Calculated properties

[PBEsol on HSE06 geometries] 4H-SiC, Si(C)–Ti(Si), 4H polytype, charge -1, spin 1/2, on the quasi-cubic site of C and the quasi-cubic site of Si, about Cs symmetry, nucleus: Si with 3 C at 1.88 to 1.89 Å and 1 Si at 2.17 Å, 3.82 Å from the atom with the most spin, mean of 2 alike (remark: the isotropic part lacks core polarization): isotropic part of the ²⁹Si hyperfine tensor = -17.4 MHz, ²⁹Si anisotropic HFCC A_aniso (A∥ = A_iso + 2A_aniso) = -0.74 MHz
[DD-PBE0 on HSE06 geometries] Si, Au(Si)–Sb(Si), charge 0, spin 1, about C3v symmetry, nucleus: Si with 4 Si at 2.36 Å, 7.69 Å from the atom with the most spin, mean of 6 alike (remark: the ground state is unsure; the isotropic part lacks core polarization): isotropic part of the ²⁹Si hyperfine tensor = -3.67 MHz, ²⁹Si anisotropic HFCC A_aniso (A∥ = A_iso + 2A_aniso) = -1.02 MHz